{"compound": "CaAu2Al intermetallic", "space_group": "P6_3/mmc", "method": "optB86b-vdW", "density of states within about 0.4 eV of the Fermi level [states/eV per atom]": 0.401}
{"compound": "hafnium niobium titanium carbide Hf2Nb2TiC5", "space_group": "R3m", "method": "HISS", "density of states within about 0.4 eV of the Fermi level [states/eV per atom]": 0.214}
{"compound": "In4Al2N5As", "space_group": "Cm", "method": "PBEsol", "density of states within about 0.4 eV of the Fermi level [states/eV per atom]": 0.078}
{"compound": "ZrTi2Mo intermetallic", "space_group": "P4/mmm", "system": "tungsten substitutional on titanium, 1 in every 16 substituted", "method": "HSE06", "remark": "doubtful: the cells may differ in a second way, such as a distortion that only some of them made, so their differences needn't come from the stated change", "density of states within about 0.4 eV of the Fermi level [states/eV per atom]": 0.891}
{"compound": "Sc4ZnPt7 intermetallic", "space_group": "C2", "system": "widely separated impurity pair", "method": "HSE06", "density of states within about 0.4 eV of the Fermi level [states/eV per atom]": 0.219}
{"compound": "TaMoCuAl8", "space_group": "Cm", "system": "neutral Al vacancy (next to 8 Al, 2 Mo and 2 Ta), 33-atom cell", "method": "HSE06", "remark": "doubtful: the average over energy may be far from the value at the Fermi level itself, and can even change the other way", "density of states within about 0.4 eV of the Fermi level [states/eV per atom]": 0.229}
{"compound": "Zn3Ga5 intermetallic", "space_group": "R-3m", "system": "silver substitutional on zinc, 1 in every 12 substituted", "method": "HSE12s", "remark": "doubtful", "density of states within about 0.4 eV of the Fermi level [states/eV per atom]": 0.314}
{"compound": "scandium selenide Sc3Se", "space_group": "P1", "system": "neutral scandium vacancy (14-fold site), calculated in a cell of 32 atoms", "method": "PBEsol", "remark": "doubtful: it relaxed to a cell whose proportions differ from the given one's by over 8%", "density of states within about 0.4 eV of the Fermi level [states/eV per atom]": 1.198}
{"compound": "CaTi2Ir2 intermetallic", "space_group": "I4/mmm", "system": "neutral iridium interstitial, calculated in a cell of 25 atoms", "method": "PBEsol", "density of states within about 0.4 eV of the Fermi level [states/eV per atom]": 0.624}
{"compound": "W2MoCrN4", "space_group": "P-6m2", "method": "HSEsol", "density of states within about 0.4 eV of the Fermi level [states/eV per atom]": 0.418}
{"compound": "ZrIrSn intermetallic", "space_group": "P-62c", "system": "gold substitutional on iridium (10-fold site), 1 in every 12 substituted", "method": "r2SCAN+rVV10", "density of states within about 0.4 eV of the Fermi level [states/eV per atom]": 0.303}
{"compound": "Ag5Al intermetallic", "space_group": "P4/mmm", "method": "SG4", "density of states within about 0.4 eV of the Fermi level [states/eV per atom]": 0.277}
{"compound": "molybdenum chromium carbide MoCrC2", "space_group": "P6_3/mmc", "system": "cobalt substitutional on chromium, 25% Co-doped", "method": "r2SCAN", "density of states within about 0.4 eV of the Fermi level [states/eV per atom]": 0.556}
{"compound": "lanthanum manganese platinum silicide La2MnPt4Si3", "space_group": "P-4m2", "system": "cobalt substitutional on manganese, 1 in every 4 substituted", "method": "BEEF-vdW", "remark": "not the ground state", "density of states within about 0.4 eV of the Fermi level [states/eV per atom]": 0.630, "spin polarisation near the Fermi level [%]": -8.17, "net spin moment of the cell [μB]": 13.57, "largest spin moment on one atom [μB]": 3.651}
{"compound": "ruthenium dinitride", "space_group": "Pnnm", "system": "boron substitutional on nitrogen, 1 in every 16 substituted", "method": "r2SCAN", "density of states within about 0.4 eV of the Fermi level [states/eV per atom]": 0.415}
{"compound": "Pt2Pd intermetallic", "space_group": "I4/mmm", "system": "gallium substitutional on platinum, 1 in every 18 substituted", "method": "HSE06", "density of states within about 0.4 eV of the Fermi level [states/eV per atom]": 0.998}
{"compound": "zirconium tantalum molybdenum sulfide ZrTaMo2S8", "space_group": "Pmm2", "method": "HSE06+D3(BJ)", "density of states within about 0.4 eV of the Fermi level [states/eV per atom]": 0.298}
{"compound": "C11b Cr2Al", "system": "iridium substitutional on chromium, 1 in every 18 substituted", "method": "HSE06", "density of states within about 0.4 eV of the Fermi level [states/eV per atom]": 0.411}
{"compound": "Pt2PdZn4 intermetallic", "space_group": "I4/mmm", "method": "r2SCAN", "density of states within about 0.4 eV of the Fermi level [states/eV per atom]": 0.265}
{"compound": "NiAs-type aluminum arsenide", "space_group": "P6_3/mmc", "system": "copper substitutional on aluminum, 5.56% Cu-doped", "method": "TASK", "density of states within about 0.4 eV of the Fermi level [states/eV per atom]": 0.188}
{"compound": "lithium cobalt silicide LiCo2Si", "space_group": "Fm-3m", "method": "PBEsol", "remark": "doubtful", "density of states within about 0.4 eV of the Fermi level [states/eV per atom]": 0.688}
{"compound": "Ca3HfPd4", "space_group": "P4/mmm", "method": "OFR2", "remark": "doubtful", "density of states within about 0.4 eV of the Fermi level [states/eV per atom]": 0.501}
{"compound": "Ca2IrRh3 intermetallic", "space_group": "R-3m", "system": "platinum substitutional on iridium, 1 in every 4 substituted", "method": "PBEsol", "density of states within about 0.4 eV of the Fermi level [states/eV per atom]": 1.051}
{"compound": "YIn2SnSe4", "space_group": "P2/m", "system": "neutral Se-on-Sn antisite, 32-atom cell", "method": "PBEsol", "remark": "doubtful: the cell's symmetry or starting geometry may have kept it from a lower structure", "density of states within about 0.4 eV of the Fermi level [states/eV per atom]": 0.276}